| Crystal | Space group | Functional | Remark | net spin moment [μB per atom] |
|---|---|---|---|---|
| Na2SrMgV2O8 | P-3m1 | DFT (r2SCAN) | - | 0.00 |
| YOI | P4/nmm | HSE06+D3 | - | 0.00 |
| TmCuPb | F-43m | DFT (r2SCAN) | 4f moments left out | 0.00 |
| ZrIr4Pt2Al3 | P4/mmm | DFT (r2SCAN) | - | 0.00 |
| NbTeSe4 | Cmc21 | optB86b-vdW | - | 0.00 |
| Mg10Os4SiH24 | I4/m | DFT (r2SCAN) | - | 0.00 |
| Fe2AsS3 | P21 | DFT (r2SCAN) | - | 0.00 |
| NdNiSi2 | Cmcm | DFT (r2SCAN) | 4f moments left out | 0.00 |
| ZrRe47 | P-62m | DFT (r2SCAN) | - | 0.00 |
| MnP-type RhSi | - | DFT (r2SCAN) | - | 0.00 |
| Na2MgF4 | I4/mmm | DFT (r2SCAN) | - | 0.00 |
| La2RuRhGe2 | P-4m2 | DFT (r2SCAN) | - | 0.00 |
| Ca2CeO4 | Pbam | DFT (r2SCAN) | - | 0.00 |
| K2HfTeO6 | Fm-3m | r2SCAN+rVV10 | - | 0.00 |
| AgReO4 | I41/a | DFT (r2SCAN) | - | 0.00 |
| In2Ge3Te3O18 | P321 | hybrid DFT (HSE06) | - | 0.00 |